| Compound | Symmetry | Case | experiment | Functional | Remark | Result |
|---|---|---|---|---|---|---|
| CdZn$_{7}$S$_{6}$Se$_{2}$ | Cm | - | - | LDA | - | computed widest gap near the Fermi level 1.611 eV; computed gap between filled and empty levels 1.611 eV |
| Lu$_{2}$ZrO$_{5}$ | Cmcm | - | - | HISS+SOC | - | mean electron mass 0.50 m_e |
| CrB-type YGe | - | (110) surface plane, 7.9 Å thin film | - | HSE12s+SOC | - | density of states within about 0.2 eV of the Fermi level 0.741 states/eV per atom |
| LaIrZn | P31m | Al substituting for Zn, 1 in 9 | - | PBEsol | - | density of states within about 0.4 eV of the Fermi level 0.517 states/eV per atom |
| MgCdTe$_{2}$ | Pmm2 | bismuth incorporated on the tellurium sublattice (site 6 of 6), doped with 16.7% bismuth | - | HSE06 | - | computed gap between filled and empty levels 0.000 eV |
| nickel disilicide | I4/mmm | cobalt incorporated on the nickel sublattice, biaxial ε$_{∥}$ = -0.75% on (001), doping level 1/8 | - | WC | - | density of states within about 0.4 eV of the Fermi level 0.255 states/eV per atom |
| Bi$_{2}$STeI$_{2}$ | Pm | nanosheet, 2-layer | - | HSE06+D3 | - | computed smallest direct gap 1.978 eV |
| Cu$_{2}$MnGeSe$_{4}$ | I$\bar{4}$2m | - | - | optPBE-vdW | - | density of states within about 0.4 eV of the Fermi level 0.181 states/eV per atom; spin polarisation near the Fermi level 14.07 %; largest spin moment on one atom 4.147 μB |
| Ta$_{3}$TiRu$_{2}$Rh$_{2}$Co$_{4}$Al$_{4}$ | Fmm2 | - | - | PET-OMat-S (machine-learned potential) | - | bulk modulus 201 GPa |
| Cd$_{6}$HgSe$_{7}$ | R3m | neutral mercury antisite on the cadmium site (site 3 of 6), 42-atom cell, μ$_{i}$ = μ$_{i}$(pure element) | - | PET-MAD-S 1.6 (machine-learned potential) | - | defect formation energy 1.02 eV |
| ScCoPtGa | F$\bar{4}$3m | (110) surface plane, 8.7 Å thin film | - | PBEsol | - | mean distance to the nearest neighbour 2.557 Å; distance between the film's outermost nuclei 6.787 Å; shortest distance between two atoms 2.444 Å |
| BaLaNi$_{2}$As$_{2}$ | P$\bar{3}$m1 | antimony incorporated on the arsenic sublattice, 1-in-8 replacement | - | SevenNet-0 (machine-learned potential) | - | substitution energy 0.51 eV |
| Ti$_{3}$Sn | Pm$\bar{3}$m | hafnium incorporated on the tin sublattice, 1-in-8 replacement | - | HSE06 | - | substitution energy 1.68 eV |
| Hf$_{4}$Cr$_{2}$CN$_{5}$ | P$\bar{3}$m1 | neutral missing nitrogen atom (next to 6 Cr), 48-atom cell, μ$_{i}$ = μ$_{i}$(pure element) | - | r2SCAN | doubtful: it includes the strain energy of another functional's geometry | defect formation energy 2.23 eV |
| YLF | I4$_{1}$/a | (001) surface plane, 8.0 Å thin film | bulk LiYF4 (scheelite, I41/a): band gap 10.0 eV | GW (G₀W₀@r2SCAN) | doubtful | computed band gap 11.25 eV |
| cubic BaSnO3 | Pm-3m | Pt substituting for Sn, 1 in 7 | undoped BaSnO3 (perovskite, Pm-3m): band gap 3.1 eV | HSE06 | - | computed widest gap near the Fermi level 2.612 eV; computed gap between filled and empty levels 2.612 eV |